DFT results

Calculations on the Ta-Nb-Rh compound Ta6Nb5Rh (Immm, No. 71) with DFT-r2SCAN yield an incompressibility of 199 GPa.

Calculations on wurtzite-stannite Cu2MgSiS4 with r2SCAN+U yield an incompressibility of 77 GPa.

With DFT-r2SCAN, we obtain for Ti6ON5 (C2/m) an incompressibility of 277 GPa.

Calculations on MnZn8 (I4/mmm) with DFT-r2SCAN yield an incompressibility of 91 GPa.